First-principles data

Crystal & Symmetry & System & Theory & Theoretical energy band gap [eV] \\
\hline
TiMo2SnSe8 & C2/m & -3% uniaxial strain along [001] & r2SCAN+SOC & 0.00 \\
In3Ru & No. 136 & - & rVV10 & 0.22 \\
B2TaNbO8 & I-4m2 & +2% uniaxial strain along [110] & LAK & 3.57 \\
HfSSe & - & sheet & rSCAN & 1.21 \\